La3AuN3 in P4/mmm was studied in PET-OMAD-S (machine-learned potential), where its volume equals 18.4 Å³/atom.
C16H11ClO in P1 (+1.5% uniaxial strain along [010]) was studied in r2SCAN+D3(BJ) (remark: doubtful: the cell may not be fully relaxed), where its mean electron effective mass equals 5.86 m_e.
Within hybrid DFT (HSE06), Li3Y3Pd2PtSi3 in Cc is found to have a theoretical band gap of 0.98 eV.
CsRbZnFeH6 in P3m1 was studied in DFT (LDA) (remark: doubtful: it includes the strain energy of another functional's geometry), where its formation energy equals -0.34 eV/atom.
Within GFN1-xTB (tight binding), ordered Sn0.375Ge0.25Si0.375 in P3m1 (remark: without LO-TO splitting) is found to have a highest zone-center phonon frequency of 365 cm-1.
Hf6GeAs2 in P-62m (P-62m chemical order, 42% hetero-pairs) was studied in PET-MAD-S 1.6 (machine-learned potential), where its volume equals 19.2 Å³/atom.
Within v2-sregTM, CaMg2Hf9O3 in P-3m1 is found to have a density of states within about 0.4 eV of the Fermi level of 0.665 states/eV per atom.
Within DFT (r2SCAN), RbReO3Cl in P21/m (remark: doubtful: the result may have an error that comes from the set-up or the analysis) is found to have a largest spin moment on one atom of 0.313 μB.